H3PO4-assisted hydrolysis of the Si–O bond in SiF3-OGa(OH)2(H2O) (gallium silicate cluster model) in aqueous solution, associative pathway, 3 additional explicit waters, etchant concentration 1 mol/L / ωB97M-V/SMD//B3LYP-D4 (remark: this method missed its lab check; the vibrations don't confirm a saddle; includes the metal's uptake of water; the metal may hold too few waters; forms with a further bridge, which can be much lower, were left out) / electronic energy of the third transition state (Si–O bond breaking with hydrogen transfer) with respect to the isolated reactants -70.4 kJ mol⁻¹
the aqueous cleavage of the Si-N bond of Si(NHSiH3)(OH)2-NHSiH3 (a cluster model of silicon nitride) by HF2⁻, 3 further explicit waters, etchant at 1 mol/L, associative path / ωB97M-V/SMD//B3LYP-D4 (remark: this method missed its lab check) / electronic energy of TS3 (Si-N bond cleavage) relative to the separated reactants -70.9 kJ mol⁻¹